First-principles data

GaN, substitutional Mn on the Ga site paired with substitutional Li on the Ga site, charge -2, spin 2, about Cs symmetry, nucleus: Ga with 4 N at 1.93 to 1.96 Å, 3.23 Å from the atom with the most spin, mean of 2 alike | r2SCAN on HSE06 geometries | quadrupole coupling eQVzz/h of ⁶⁹Ga: -6.86 MHz | net spin on the atom (in its Voronoi cell): 0.009 electrons